DFT results

monoclinic manganese(III) fluoride [#15], (100)-oriented surface, terminated by a half-occupied layer of F, with F and Mn beneath, from the bulk band edges; hybrid DFT (HSE06); ionization energy 9.12 eV
tialite (aluminum titanate), (011)-oriented surface, O-terminated, with TiO beneath, from the bulk band edges; hybrid DFT (HSE06); ionization energy 7.85 eV
Sr(VO)2(AsO4)2 [P212121], (011) surface, ending in O3As (out of O5As) over O, As (out of OAs2) and O, from the bulk band edges; r2SCAN+U; ionization energy 6.28 eV
cubic GaMo₄Te₄Se₄ [#216], (111)-oriented surface, Ga-terminated, with Se beneath, from the bulk band edges; hybrid DFT (HSE06); ionization energy 5.87 eV
tetragonal Mg₂B₂₄C [#118], (001)-oriented surface, terminated by 2 B, with 10 B beneath, from the bulk band edges; DFT (r2SCAN); ionization energy 5.93 eV
triclinic Sr₄Hf₃SnO₁₂ [#2], (001)-oriented surface, Sr₂O₂-terminated, with 2 O and HfSn beneath, from the bulk band edges; DFT (r2SCAN); ionization energy 4.45 eV
orthorhombic Na₃BeAlSi₂O₈ [#18], (011)-oriented surface, terminated by 2 O, with Be beneath, from the bulk band edges; hybrid DFT (HSE06); ionization energy 7.76 eV
orthorhombic CuAlTeS [#24], (110)-oriented surface, CuAlS₂-terminated, with CuAlTe₂ beneath, from the bulk band edges; DFT (r2SCAN); ionization energy 5.23 eV
TlFe2S2 [Cmcm], (011) surface, ending in S over S and Tl2Fe4, from the bulk band edges; hybrid DFT (HSE06); ionization energy 4.41 eV
monoclinic C₄H₁₄CdCl₄N₂ [#14], (010)-oriented surface, Cl-terminated, with H beneath, from the bulk band edges; r2SCAN+rVV10; ionization energy 7.17 eV
monoclinic Ba₃S₄I₂ [#15], (110)-oriented surface, I-terminated, with S beneath, from the bulk band edges; hybrid DFT (HSE06); ionization energy 5.93 eV
monoclinic Cu₂CdGeSe₂S₂ [#5], (001)-oriented surface, terminated by a half-occupied layer of Cd, with Se beneath, from the bulk band edges; hybrid DFT (HSE06); ionization energy 5.43 eV